Computed values

optB86b-vdW run on Np₂Te₅ in P4₂/nmc finished: N(E) within ~0.4 eV of EF = 1.774 states/eV per atom, spin polarization P close to the Fermi level = 87.99 %
LDA run on CrPt in P4/mmm, uniaxial strain ε = -1% along [001] finished: N(E) within ~0.4 eV of EF = 1.047 states/eV per atom, maximum atom-resolved spin moment = 1.572 μB; vs experiment: unstrained CrPt (CuAuI type, P4/mmm): ordered moment = 2.24 μB (for Cr, 300 K, atomically ordered)
LDA run on TaWS2Te2 in P3m1, -3.6% biaxial strain in the (0001) plane (remark: doubtful: the average over energy may be far from the value at the Fermi level itself, and can even change the other way) finished: N(E) within ~0.4 eV of EF = 0.510 states/eV per atom
GGA-PBEsol run on TaNb₅Mo₆ in Immm, +1.5% (100) biaxial strain finished: N(E) within ~0.4 eV of EF = 0.694 states/eV per atom, energy difference ΔE with respect to the unstrained lattice = 6.923 meV per atom, ⟨σ∥⟩ (tension positive) = 4.874 GPa
HSE run on FeCoSi in Pnma, pressure: 7.5 GPa (remark: doubtful: the cells may be in different spin or electronic states, so their differences needn't come from the stated change) finished: N(E) within ~0.4 eV of EF = 0.310 states/eV per atom, spin polarization P close to the Fermi level = -25.79 %, maximum atom-resolved spin moment = 2.592 μB
r²SCAN run on pyrochlore Bi₂Ir₂O₇ finished: N(E) within ~0.4 eV of EF = 0.341 states/eV per atom
rVV10 run on C₄N₅S₃ in P1̄, uniaxial strain ε = +1% along [010] finished: N(E) within ~0.4 eV of EF = 0.184 states/eV per atom, energy difference ΔE with respect to the unstrained lattice = 0.089 meV per atom, tension-positive uniaxial stress = 0.255 GPa
r²SCAN run on LaNi₂O₄ in I4₁/a finished: N(E) within ~0.4 eV of EF = 0.411 states/eV per atom, spin polarization P close to the Fermi level = -60.47 %, G_Hill = 48.47 GPa, polycrystalline Young's modulus (Hill) = 132.7 GPa, single-crystal elastic constant C11 = 220.8 GPa, single-crystal elastic constant C12 = 116.8 GPa